Simulation summary

## the aqueous cleavage of the Si-N bond of SiCl(OH)2-NHSiH3 (a cluster model of nitride with leftover Cl) by H2PO4⁻, 3 further explicit waters, etchant at 1 mol/L, associative path
r2SCAN-D4/SMD//B3LYP-D4 results
remark: this method missed its lab check; ωB97M-V's Si-N barriers are far below those from measured etch rates
maximum Gibbs energy rise from the reactants or any minimum to a later transition state at 25 °C: 17.2 kJ mol⁻¹
log₁₀(k_TST/s⁻¹) per bond (25 °C, [etchant] = 1 M): 9.8

## single Co interstitial in H-free a-SiOC containing 9% C, mean over cells' lowest sites
DD-PBE0 on r2SCAN geometries results
remark: not checked against measurements; the glass is a bond-switching model
(+2/+1) double donor level above the valence band: 3.49 eV

## Al–As bond cleavage in Al(OH)2(H2O)-AsH2 (a cluster model of AlAs) by H3PO4 in aqueous solution, 3 further explicit waters, etchant at 1 mol/L, a path on which the metal first binds the new group
ωB97M-V/C-PCM//B3LYP-D4 results
remark: this method missed its lab check; the change with temperature is unreliable; the metal has fewer neighbors than in many solids, so may react far more easily than its film; the metal may hold too few waters; ωB97M-V's barriers on metals are below measured ones
log₁₀(k_TST/s⁻¹) per bond (80 °C, [etchant] = 1 M): 4.3
log₁₀(k_TST/s⁻¹) per bond (160 °C, [etchant] = 1 M): 5.7

## fluorinated m-HfO2(001) with 7.6 bridging F/nm², surface Hf atom (bonded to 4 O and 2 F, and to F of the adsorbate; 1.0 Å below the adsorbate-free surface's top heavy atom) beside reacted ClF3 (split into ClF2 (on O) and F (on Hf)), coverage 0.95 per nm²
r2SCAN ΔSCF on r2SCAN+rVV10 geometries results
remark: its lab check passed, but had no case like this; one of several forms of this termination; the surface is metastable, as it has a lower form; its calibration, in a metal, may not carry over; other products may be lower; less sure for a transition metal in a compound
E_B(Hf 4f7/2) (adsorbate-free surface E_vac = 0, calibrated to one experimental line): 22.95 eV

## (0001)-oriented β-Si3N4 with 6.0 NH2 and 6.0 NH surface species per nm², band of the symmetric N-C stretch of CH3 bonded to N (one mode per cell) at the reacting site after the step N-H* + Mo(NtBu)2(NMe2)2 → N-Mo(NtBu)2(NMe2)* + HNMe2, 1.5 nm² cell
DFT-PBEsol results
remark: not checked against measurements; the product may have lower forms
surface-normal component of the infrared intensity per cell: 1.1 km/mol

## an As vacancy with added O near the interface of Al2O3 on As-terminated GaAs(001), 0.7 Å into the GaAs from interface 1, the upper As-terminated (001) face of GaAs against Al2O3
DFT-HSE06 results
remark: one site in one model; a metastable level; the glass itself may hold the carrier; this method missed its lab check
(+1/0) charge transition level above the VBM of GaAs: 0.84 eV

## interstitial H near the interface of Al2O3 on Si(001), 0.8 Å into the Si from interface 1, the upper (001) face of Si against Al2O3, bonded to 1 O at charge +1, bonded to 1 Si at charge -1, Fermi level at the VBM of Si, against H2 molecules
HISS results
remark: one site in one model; its rebonding leaves an atom further out short of a bond; not checked against measurements
E_form(q = -1): 2.58 eV

## Si, complex formed by Se at a substitutional site and Al at a substitutional site, net spin 0 μB at charge +1 and 1 μB at charge 0
DFT-HSE06 results
remark: such values missed their lab check
FWHM at 0 K of the luminescence from electron capture by a centre of charge +1: 0.07 eV
free-to-bound emission linewidth at 0 K (hole capture in charge state 0): 0.08 eV

## gas-phase dissociative ionization e⁻ + NbCl4(NHtBu) → NbCl4⁺ + NHtBu + 2 e⁻
PBE0-D3(BJ)//ωB97X-D3(BJ) results
remark: not checked against measurements
thermochemical threshold at 0 K: 10.38 eV

## amorphous 5:1:3 indium-gallium-zinc oxide, O atom (neighbours Zn at 2.02 Å (which has 4 O), In at 2.04 Å (4 O), Zn at 2.13 Å (4 O), In at 2.23 Å (6 O); 2.51 Å from the defect) at an O vacancy (charge +2; the missing O was bonded to 2 In and 2 Zn; nearest metals In at 2.1 Å, Zn at 2.2 Å, In at 2.6 Å, Zn at 2.8 Å and In at 3.4 Å), 1 eV broadening, energy scale calibrated to ZnO's measured peak
LAK with a full core hole on r2SCAN geometries results
remark: not checked against measurements; a learned potential made the glass
oxygen K-edge photoabsorption cross section at peak 1 of 4: 0.86 Mb
maximum cross-section σ_max of O K-edge absorption peak 2 of 4: 0.98 Mb
O K-edge XAS peak height (absolute cross section, 3rd of 4 peaks): 0.60 Mb
O K-edge NEXAFS peak height (absolute cross section, 4th of 4 peaks): 0.52 Mb

## cubic Y2O3 (space group Ia-3, No. 206), Ti on the Y site, in its lowest form at each charge
DD-r2SCAN results
remark: not checked against measurements
relaxation volume ΔV_rel of the +1 charge state, Fermi energy at the valence band edge: -15.5 Å3
relaxation volume ΔV_rel of the +1 charge state, Fermi energy at the conduction band edge: -10.8 Å3
change in formation energy per unit tensile biaxial strain in the (001) plane for charge state +1 with the Fermi level at the valence band maximum: 151 meV/%
minimum ∂E_form/∂ε over orientations, uniaxial tension along [110] with lateral relaxation, charge state +1, Fermi level at E_v: 46 meV/%
max. dE_f/dε over orientations (uniaxial stress ∥ [110], tensile ε > 0, q = +1, E_F = E_VBM): 76 meV/%

## Si–H bond scission by HF2⁻(aq) in the SiGeSn model cluster Si(SiH3)(SnH3)(OH)–H, 3 further explicit waters, etchant at 1 mol/L, associative path
r2SCAN-D4/SMD//B3LYP-D4 results
remark: this method missed its lab check
free energy of the pre-reaction complex with respect to the isolated reactants at 25 °C: 11.2 kJ mol⁻¹
ΔG of TS1 for Si-F bond formation at 25 °C with respect to the separate reactants: 51.3 kJ mol⁻¹
G(adduct intermediate) − G(separated reactants) at 25 °C: 16.5 kJ mol⁻¹
ΔG(TS2, Si–H cleavage + H transfer) vs. separated reactants at 25 °C: 38.5 kJ mol⁻¹
Gibbs free energy of the product complex relative to the separated reactants at 25 °C: -66.9 kJ mol⁻¹

## adsorbed Ru(acac)3 on RuAl(110) (Al/Ru termination), acac: acetylacetonate
detailed balance with unit sticking on rev-vdW-DF2 results
remark: this method missed its lab check on binding energies
common logarithm of the desorption rate coefficient k_des in s⁻¹ at 200 °C: -20.2
common logarithm of the desorption rate coefficient k_des in s⁻¹ at 300 °C: -12.7
common logarithm of the desorption rate coefficient k_des in s⁻¹ at 400 °C: -7.5

## Ga vacancy near the interface of a HfO2 layer on a GaN(0001) substrate, 6.1 Å into the GaN from interface 1, the Ga face, (0001), of GaN against HfO2, at a site bonded to 4 N
HISS results
remark: one site in one model; the same calculation in HSE06 missed its lab check
spacing of the (q/q−1) and (q+1/q) charge transition levels, U_eff = ε(q/q−1) − ε(q+1/q), at q = -1: 0.42 eV

## bare TiN(100) surface, surface Ti atom (bonded to 5 N, and to C of the adsorbate; 0.1 Å above the adsorbate-free surface's top heavy atom; one of 2 alike) beside the adsorbed product of the step InMe2* → InMe* + Me* (earlier: InMe3 dissociates at its bond to Me), coverage 0.86 per nm²
r2SCAN ΔSCF on r2SCAN+rVV10 geometries results
remark: its lab check passed, but had no case like this; the program warned about the relaxation's electronic state; its calibration, in a metal, may not carry over; the product may have lower forms
Ti 2p3/2 BE (vs. E_F, one-point calibration to experiment): 455.17 eV

## ruthenium substituting for aluminum at the coincidence interface of Al3Sc(111) with N-terminated wurtzite-type AlN(000-1), substituting on the most open Al site, one solute atom per 1.16 nm², matched at 4:13 surface cells, rotated by 13.9°, AlN strained by 3.2% and 3.2%
DFT-r2SCAN results
remark: not checked against measurements; an idealized interface, with no sites tried inside the AlN
segregation energy E_seg (zero: solute substituting in bulk Al3Sc, negative: bound): 0.09 eV

## SiO2 on GaN(1-100), Ga atom (bonded to 3 N at 1.96 to 1.97 Å and 1 Ga at 2.85 Å; 1.9 Å from the defect's centre; 3.7 Å into the GaN from the interface) at an N vacancy (charge 0; spin moment 1 μB; 4.4 Å into the GaN from the interface) in a stack
PBEsol ΔSCF on HSE06 geometries results
remark: atoms' shifts narrowly missed their lab check; one small model of the interface
initial-state (IS) core-level shift ΔE_IS of Ga 2p, with the mean binding energy inside the defect-free GaN taken as zero: 0.27 eV
contribution of final-state effects to the gallium 2p XPS peak shift from the mean position inside the GaN without the defect: -0.50 eV

## Sb_Ti in a-TiSi, mean over sites
PBEsol on r2SCAN geometries results
remark: not checked against measurements; a learned potential made the glass; only 2 sites gave a value; sites were chosen for an easy hop of the host's atom
E_m into a neighbouring V_Ti: 0.44 eV

## hydroxylated α-Al2O3(0001), with 15.3 bridging OH per nm², ordered monolayer of the aminosilane C15H33NSi (O-H* + R-SiMe2(NMe2) → O-SiMe2R* + HNMe2, R = undec-10-enyl), 3.41 molecules per nm², 2 per cell
r2SCAN+rVV10 on rev-vdW-DF2 geometries results
remark: not checked against measurements
reaction energy per molecule relative to the uncoated surface and gas-phase molecules (negative = favorable): -0.16 eV

## nitrogen in-diffusion at the Al-terminated (001) surface of θ-CuAl2, the most weakly bound atom of an adsorbed layer of 9.6 N atoms/nm² (7 per cell), with the others left on the surface, from its most stable site up to 2.15 Å deep to that 2.15 to 5 Å deep
rev-vdW-DF2 results
remark: not checked against measurements; the layer reconstructs the surface, and other reconstructions may be lower; a whole plane shifted sideways, so it may depend on the slab's size; metastable, as a structure with another adatom moved lies lower; the saddle leads to a state with another adatom moved; not the effective barrier, as the route passes a lower minimum that would trap the atom
transition-state energy relative to the initial state, excluding zero-point energy: 1.39 eV

## wurtzite BeO, complex formed by H at an interstitial site and Li on the Be site, in its lowest form at each charge
HSEsol results
remark: not checked against measurements
relaxation volume ΔV_rel of the +1 charge state, Fermi energy at the valence band edge: 6.6 Å3
relaxation volume ΔV_rel of the +1 charge state, Fermi energy at the conduction band edge: 14.5 Å3
change in formation energy per unit tensile biaxial strain in the (001) plane for charge state +1 with the Fermi level at the valence band maximum: -77 meV/%
minimum ∂E_form/∂ε over orientations, uniaxial tension along [100] with lateral relaxation, charge state +1, Fermi level at E_v: -32 meV/%
max. dE_f/dε over orientations (uniaxial stress ∥ [100], tensile ε > 0, q = +1, E_F = E_VBM): -27 meV/%

## bixbyite In2O3 (space group Ia-3, No. 206), complex formed by Ti on the In site and C on the O site, charge +2, C1 symmetry
RPBE at r2SCAN's lattice results
C-O bond distance at the defect site: 1.388 Å

## silanol-terminated SiO2 (α-cristobalite, (101) face) with 4.9 single ≡Si–OH sites per nm², C atom (in C5H7CuO2; bonded to O and 2 C; one of 2 alike) of the adsorbed product of the step O-H* + Cu(acac)2 → O-Cu(acac)* + Hacac, coverage 0.61 per nm²
HSE06 ΔSCF on r2SCAN+rVV10 geometries results
remark: its lab check passed, but had no case like this; the product may have lower forms
E_B(C 1s) (adsorbate-free surface E_vac = 0, calibrated to one experimental line): 293.16 eV

## GaN (space group P63mc, No. 186), F_N at an a-type edge threading dislocation, Burgers vector 1/3⟨11-20⟩, line along [0001], glide plane (1-100), core structure: 5/7 ring, one defect per 10.4 Å of line
DFT-r2SCAN results
remark: this method missed its lab check in Si
E_b to the dislocation, attraction positive, E_F − E_VBM = 51% of E_g, q = 0 at the core and +2 in the bulk: 2.84 eV
binding energy to the dislocation in charge state +1 (positive = attractive): 3.82 eV
binding energy to the dislocation in charge state 0 (positive = attractive): 4.62 eV